| formula | symmetry | system | functional | remark | result |
|---|---|---|---|---|---|
| monoclinic HfO2(-111) with hydroxyl coverages of 2.3 OH/nm² (terminal) and 2.3 OH/nm² (bridging) | - | reaction O-H* + Sb(OEt)3 → O-Sb(OEt)2* + EtOH (first ligand exchange), 1.31 nm² supercell | r2SCAN+rVV10 | this method missed its lab check on barriers; crowded by its periodic images; other bonds change too; the saddle may be that of another motion | activation barrier relative to the adsorbed state 0.54 eV; transition-state energy relative to the separated reactants -1.96 eV; Eb,rev referenced to the adsorbed products 0.30 eV |
| amorphous indium gallium zinc oxide with an atomic ratio of In:Ga:Zn = 1:3:2 | - | O atom (bonded to 1 Ga and 2 Zn; to 1 Ga and 3 Zn without the defect; 2.96 Å from the defect) at an O vacancy holding two H (charge 0; as two H on metals; the missing O was bonded to 2 Ga and 2 Zn; nearest metals Zn at 1.9 Å, Ga at 2.0 Å, Ga at 2.1 Å, Zn at 2.4 Å and Zn at 3.4 Å) | r2SCAN meta-GGA | not checked against measurements; a learned potential made the glass; with the core hole its sign may differ | initial-state O 1s core-level shift (CLS) from the mean O binding energy in the defect-free film -0.56 eV; change in the atom's initial-state O 1s binding energy on introducing the defect -0.13 eV |
| CO adsorbed on Ir(100) | - | supercell area of 1.19 nm² | optB88-vdW//rev-vdW-DF2 | the surface itself rearranges; a forced packing, past saturation | coverage-averaged adsorption energy at 18.5/nm², per adsorbate, negative when stable -0.63 eV |
| second transition state in the aqueous cleavage of the Ti-N bond of Ti(OOH)(OH)2-NHTi(OH)3 (a cluster model of titanium nitride in peroxide) by H2O2 (keeping its O-O bond) | - | 3 further explicit waters, etchant at 1 mol/L, a path on which the metal first binds the new group; at this point: H transfer | B3LYP-D4/C-PCM | - | Ti–N distance to the leaving group 2.061 Å; modulus of the imaginary frequency ωi 600 cm-1 |
| 8-formula-unit SrTiO3 perovskite supercell with 4 Ca substituted for Sr and 4 Zr for Ti | - | single SQS, zero stress, space group P1, pseudocubic axes with a ≤ b ≤ c | DFT (PBEsol) | not checked against measurements; the perovskite cell's tilts and polarity may come from its cation order; the cell is polar, so this may be a frozen ferroelectric's response; omits the quantum motion that keeps real SrTiO3 non-polar; includes local shifts around the defects | ionic polarisation using formal charges 7.4 μC cm⁻² |
| polar orthorhombic (Pca21) Hf0.5Zr0.5O2 with Mg on 3.12% of the cation sites and Ta on 6.25% of the cation sites | - | stress-free, one quasi-random Zr15Hf14Ta2MgO64 cell, uniform polarization reversal through the tetragonal structure | DFT (PBEsol) | the same calculation in r2SCAN+rVV10 missed its lab check; real films switch at far lower fields | Ec,int from the path's maximum slope, forward direction 15.7 MV/cm; homogeneous-switching coercive field from the path's steepest slope, backward 14.2 MV/cm |
| protolytic elimination of HBr from Ta(OH)2Br3 + H2O to form Ta(OH)3Br2 in the gas phase | - | - | r2SCAN-D4//ωB97X-D3(BJ) | the same calculation in ωB97M-V missed its lab check on transition metals' reaction enthalpies | 298 K reaction enthalpy -2.1 kJ mol⁻¹ |
| 4H-SiC | P6_3mc | nearest-neighbor S_C–Vac_Si pair, ground-state structure at each charge state q | HSE06 hybrid DFT | the spin is unsure; not checked against measurements | change in defect formation energy at -1.5% volumetric strain under hydrostatic deformation, charge state +1, Fermi level at the VBM 176 meV; change in defect formation energy at +1.5% volumetric strain under hydrostatic deformation, charge state +1, Fermi level at the VBM -185 meV; strain-induced shift in formation energy under -2% in-plane biaxial strain on (001), q = +1, EF = E_VBM 415 meV; strain-induced shift in formation energy under +2% in-plane biaxial strain on (001), q = +1, EF = E_VBM -353 meV; change in defect formation energy at -1% strain under uniaxial stress along [100] for charge state +1, most favorable orientation, Fermi level at the VBM 124 meV; change in defect formation energy at +1% strain under uniaxial stress along [100] for charge state +1, most favorable orientation, Fermi level at the VBM -77 meV |
| amorphous Ga-Zn oxide (Ga:Zn = 2:1) | - | Ga atom (bonded to 5 O; 3.30 Å from the defect) at interstitial H (charge -1; as H on metal; nearest metals Zn at 1.7 Å, Ga at 1.7 Å, Ga at 3.2 Å, Ga at 3.3 Å and Ga at 3.4 Å) | HSE06 on r2SCAN geometries | such values missed their lab check; a learned potential made the glass; usually not the lowest form at this charge; includes a lasting rearrangement of the glass | nuclear quadrupole coupling constant C_Q of ⁷¹Ga 15.2 MHz |
| hexagonal La2O3, clean (0001) surface | - | ordered monolayer of the phosphonic acid C6H7O3P (R-PO(OH)2 → RPO3H* + H*, R = phenyl, H* on a surface anion) | rev-vdW-DF2 | this kind of calculation missed its lab check; at one density or more, protons moved, so the layer isn't quite the equation's product; at one density or more, includes a rearrangement of the surface | most stable coverage by energy per molecule (among 2.99, 3.74 and 4.99) 2.99 molecules/nm² |
| hydroxylated α-cristobalite SiO2(101) (single silanols, 4.9 OH/nm²) | - | band of the Si-O stretch of OH bonded to Hf and Si (one mode per cell) at the reacting site before the step O-Hf(NEtMe)(OH)2* + H2O → O-Hf(OH)3* + HNEtMe (earlier: Hf(NEtMe)4 binds at O-H and loses NEtMe as HNEtMe, then H2O replaces the grafted group's NEtMe with OH, releasing HNEtMe (twice)), 1.6 nm² surface cell | DFT (PBEsol) | - | average length of the bonds undergoing the stretching vibration 1.672 Å |
| clean Co(0001) surface | - | C atom (bonded to 3 H and N; one of 2 alike) of intact adsorbed 1,3-dimethylimidazol-2-ylidene, adsorbate coverage of 1.19 per nm² | r2SCAN ΔSCF on r2SCAN+rVV10 geometries | not checked against measurements; the hole is probably overscreened in this small cell | core-level C 1s binding-energy shift (relative to C bonded to 3 H and N in gaseous IMe, after adding the adsorbate-free surface's work function) -0.76 eV; final-state (screening) part of the C 1s shift (relative to C bonded to 3 H and N in gaseous IMe, after adding the adsorbate-free surface's work function) -2.55 eV |
| bare Mo(110) | - | band of the Al-C stretch of CH3 bonded to Al (one mode per cell) at the reacting site after the step AlHMe2 → AlMe2* + H*, 1.1 nm² cell | rev-vdW-DF2 | such values missed their lab check in r2SCAN+rVV10; the product may have lower forms | harmonic wavenumber 630 cm-1 |
| amorphous Ga-Zn oxide (Ga:Zn = 1:1) | - | O atom (bonded to 1 Ga and 3 Zn; 3.99 Å from the defect) at interstitial H (charge +1; as a hydroxyl; nearest metals Zn at 2.4 Å, Ga at 2.4 Å, Zn at 2.4 Å, Ga at 2.6 Å and Zn at 3.0 Å) | LAK on r2SCAN geometries | such values missed their lab check; a learned potential made the glass | ¹⁷O NMR quadrupolar coupling parameter C_Q 3.66 MHz |
| orthorhombic HfSi2 | Cmcm | free-standing wire, 0.58 nm across and running along [100],, Hf2Si4 per period, 6 atoms in total | r2SCAN meta-GGA | - | bond deficit of the ideal cut normalised to the bulk bond count (r_cut = 3.23 Å) 46 %; undercoordinated atom fraction (as cut, before relaxation) 100 % |
| cubic C | Fd-3m | Ti dopant on the C lattice site at the Shockley partial with 30° between its line and Burgers vector, Burgers vector 1/6⟨112⟩, line along ⟨110⟩, glide plane (111), core structure: glide set, with its core atoms paired along the line, one defect per 10.1 Å of line | r2SCAN meta-GGA | this method missed its lab check in Si | binding energy to the dislocation (positive = attractive) at a Fermi level 0.07 eV above the VBM 3.88 eV; binding energy to the dislocation (positive = attractive) at a Fermi level 4.16 eV above the VBM 4.78 eV |
| initially bare bixbyite Y2O3(111) after replacing 3.1 O per nm² with S | - | reaction O(surface) + H2S(g) → S(surface) + H2O(g), 1.94 nm² supercell | RPA@PBEsol//r2SCAN+rVV10 | not checked against measurements | average reaction energy from zero to this coverage -0.04 eV |
| O interstitial in amorphous In-Ga-Zn-O (In:Ga:Zn = 2:3:1) | - | site adopting a peroxide structure at charge 0, where one O sits 1.90 Å from Ga and 2.16 Å from In, and the other 1.94 Å from Ga and 2.18 Å from Zn | DD-PBE0 | a learned potential made the glass; not checked against measurements, and a related check on crystals missed; one site in one model; includes a lasting rearrangement of the glass | transition level ε(0/2−) measured down from the CBM 1.81 eV; transition level ε(0/2−) measured from the VBM 1.80 eV |
| Rh(CH2CHCH2)(CO)2* dissociation into Rh(CH2CHCH2)(CO)* and CO* on Rh(111) with 6.0 preadsorbed NH per nm² | - | supercell area of 1.01 nm² | harmonic transition-state theory on r2SCAN+rVV10//rev-vdW-DF2 | the same calculation in rev-vdW-DF2 missed its lab check on clean surfaces' barriers; the layer rearranges into a higher form than its reference, and a lower one may exist; the slab's lower magnetic state isn't used; may be too fast, as any rise to the separated fragments isn't counted | log10 of the rate constant of the forward reaction in s⁻¹ at 200 °C 12.0; log10 of the rate constant of the forward reaction in s⁻¹ at 300 °C 12.2; log10 of the rate constant of the forward reaction in s⁻¹ at 400 °C 12.3; decadic logarithm of the reactive sticking coefficient at 300 °C in the absence of blocking by the layer 0.0 |
| SiH2Cl2* scission to SiH2Cl* + Cl* on Si-terminated CoSi2 (111) precovered by 9.0 Cl nm⁻² | - | supercell area of 1.12 nm² | RPBE//rev-vdW-DF2 | not checked against measurements; the surface itself rearranges; the layer rearranges into a higher form than its reference, and a lower one may exist; may include a further rebuilding of the surface | energy change of the surface reaction, each species adsorbed on its own 3.13 eV |
| a-InGaZnO4 at a low density of 4.75 g/cm³ | - | O atom (bonded to 2 In, 1 Ga and 1 Zn; 3.38 Å from the defect) at an O vacancy (charge +2; the missing O was bonded to 1 In and 3 Zn; nearest metals Zn at 2.0 Å, Zn at 2.5 Å, In at 2.5 Å, Zn at 2.9 Å and Zn at 3.2 Å) | r2SCAN meta-GGA | not checked against measurements; a learned potential made the glass; without the cell's charged background, about 0.2 eV higher per unit of positive charge; with the core hole its sign may differ | initial-state O 1s core-level shift (CLS) from the mean O binding energy in the defect-free film 1.06 eV; change in the atom's initial-state O 1s binding energy on introducing the defect 0.12 eV |
| aqueous cleavage of the Si-N bond of the silicon oxynitride cluster model Si(OSiH3)2(NH2)-NHSiH3 by HF with H3PO4 | - | microsolvated by 3 additional H2O, c(preassociated etchant) = 1 mol/L, associative path | LC-ωPBE-D3(BJ)/SMD//B3LYP-D4 | this method missed its lab check | ΔG_rel(TS7) vs. separated reactants, Si-N dissociation, 25 °C -20.6 kJ mol⁻¹; Gibbs free energy change from the separated reactants to the product complex at 25 °C -76.4 kJ mol⁻¹ |
| orthorhombic NiSi | Pnma | aluminum–nitrogen pair, where aluminum replaces silicon and nitrogen is displaced from the center of a vacant nickel site,, MnP prototype, 96 atoms in the defect-free supercell | PBEsol on rescaled r2SCAN geometries | not checked against measurements; may include binding to the vacancy beside N; the interaction reaches far, so further shells and periodic images may matter; only an order of magnitude, with no vibrational entropy | log₁₀ K_pair at 100 °C (dilute-limit equilibrium ratio of pair concentration to the product of isolated-solute concentrations, all per host atom) 5.4; log₁₀ K_pair at 400 °C (dilute-limit equilibrium ratio of pair concentration to the product of isolated-solute concentrations, all per host atom) 3.2 |
| reaction of the HF2⁻ anion with Al(OH)F(H2O)–NHAl(OH)2(H2O) (model compound for AlN) that cleaves the Al–N linkage in water | - | 3 additional explicit H₂O, etchant at 1 mol L⁻¹, path starting with binding of the new group at the metal center | ωB97M-V/C-PCM//B3LYP-D4 | this method missed its lab check; includes the metal's uptake of water; the metal may hold too few waters; forms with a further bridge, which can be much lower, were left out | ΔG of the reactant complex vs. separated reactants (25 °C) -35.0 kJ mol⁻¹; G(TS1) − G(separated reactants) for Al–F bond formation with H transfer at 25 °C 13.0 kJ mol⁻¹; ΔG of the first intermediate (bond unbroken, new non-aqua ligand on the metal) vs. separated reactants at 25 °C -56.1 kJ mol⁻¹; Gibbs free energy change ΔG on going from the separated reactants to the second TS (Al–F bond formation) at 25 °C -26.5 kJ mol⁻¹; relative Gibbs energy ΔG of INT2 (bond uncleaved, incoming non-water group bound to the metal, 25 °C, separated reactants as zero) -78.5 kJ mol⁻¹; Gibbs free energy change from the separated reactants to the product complex at 25 °C -107.7 kJ mol⁻¹ |
| gaseous Al(vinyl)2 | - | name: divinylaluminium | binary-encounter-Bethe (BEB) theory on G0W0 levels//ωB97X-D3(BJ) | not checked against measurements | total ionization cross section at an incident electron energy of 50 eV 14.0 Å²; total ionization cross section at an incident electron energy of 70 eV 14.3 Å²; total ionization cross section at an incident electron energy of 100 eV 13.5 Å²; total ionization cross section at an incident electron energy of 200 eV 10.2 Å²; total ionization cross section at an incident electron energy of 500 eV 5.82 Å²; total ionization cross section at an incident electron energy of 1000 eV 3.48 Å² |
| amorphous Al2O3 on amorphous SiO2 | - | interstitial H (charge +1; 3.3 Å into the amorphous SiO2 from the interface; nearest its centre are H at 0.0 Å, O at 1.0 Å and Si at 2.3 Å) in a stack | PBEsol on HSE06 geometries | atoms' shifts narrowly missed their lab check; one small model of the interface | defect-induced initial-state O 1s CLS of a single atom at 1.0 Å from the centre of the defect 3.90 eV; defect-induced initial-state Si 2p binding-energy shift for one atom 2.3 Å from the defect center (lower-valued of 2 site types at that distance) 1.70 eV; initial-state ΔBE(Si 2p) due to the defect (single atom, higher ΔBE of 2 site types 2.3 Å from defect center) 1.76 eV; defect-induced initial-state O 1s CLS of a single atom at 2.3 Å from the centre of the defect 1.42 eV; defect-induced initial-state O 1s CLS of a single atom at 2.5 Å from the centre of the defect 1.23 eV; defect-induced initial-state O 1s CLS of a single atom at 3.1 Å from the centre of the defect 1.23 eV |
| fluorinated (111) surface of cubic bixbyite In2O3, 3.4 F atoms/nm² | - | ligand transfer F* + Zn(CH3)2 → CH3* + ZnF(CH3), which hands CH3 to a top In atom (originally bonded to 3 O and 3 F), 1.78 nm² supercell | ωB97M-V//r2SCAN+rVV10 | not checked against measurements; the reagent may bind far more strongly at the surface's O | initial-state adsorption energy E_ads (negative values indicate binding) -0.87 eV |
| amorphous In-Ga oxide (In:Ga = 2:1) | - | O atom (bonded to 3 In and 1 Ga; 3.50 Å from the defect) at an O vacancy with one H 4.1 Å away (charge -1; as H on metal; the missing O was bonded to 1 In and 2 Ga; the metals nearest to the vacant site are In at 1.6 Å, In at 1.6 Å, In at 2.9 Å, In at 3.2 Å and Ga at 3.5 Å) | HSE06 on r2SCAN geometries | such values missed their lab check; a learned potential made the glass; metals trap two of the electrons, and in HSE06 such forms are almost never as stable as charge +1 | ¹⁷O NMR quadrupolar coupling parameter C_Q -4.56 MHz |
| cubic Zn4SeS3 | P-43m | point defect Hf_Zn, chemically ordered alloy, elemental reservoirs (Δμi = 0 for all species) | r2SCAN with HSE06 band edges | not checked against measurements | E_form (EF at midgap) -0.05 eV; energetically most favorable charge state, Fermi level halfway between VBM and CBM 2 e |
| wurtzite GaN | - | nearest-neighbor B_Ga–F_N pair, charge +1, spin 1/2, about C1 symmetry, nucleus: N with 4 Ga at 1.93 to 1.96 Å, 1.96 Å from the atom with the most spin | HSE06 hybrid DFT | this charge is never the stable one | ¹⁴N HFC principal value Aii (lowest in magnitude) 36.4 MHz; ¹⁴N A-tensor eigenvalue of intermediate magnitude 36.7 MHz; largest-magnitude principal value of the ¹⁴N hyperfine tensor 46.0 MHz; core-polarization contribution to the ¹⁴N isotropic hyperfine coupling constant -2.47 MHz |
| Al–N bond cleavage in Al(OH)F(H2O)-NHAl(OH)2(H2O) (a cluster model of AlN) by F⁻ in aqueous solution | - | 3 additional explicit H₂O, etchant at 1 mol L⁻¹, path starting with binding of the new group at the metal center | B3LYP-D4/C-PCM | this method missed its lab check; the metal has fewer neighbors than in many solids, so may react far more easily than its film; the metal may hold too few waters; ωB97M-V's barriers on metals are below measured ones; forms with a further bridge, which can be much lower, were left out | free energy rise between the two structures that determine the ωB97M-V barrier (25 °C) 41.2 kJ mol⁻¹ |
| clean W(110) surface | - | N atom (bonded to 2 C and Si, and to W of the surface) of intact adsorbed trimethyl(pyrrolidino)silane, adsorbate coverage of 0.88 per nm² | PBEsol ΔSCF on r2SCAN+rVV10 geometries | not checked against measurements | core-level N 1s binding-energy shift (relative to N bonded to 2 C and Si in gaseous SiMe3(NC4H8), after adding the adsorbate-free surface's work function) 0.86 eV |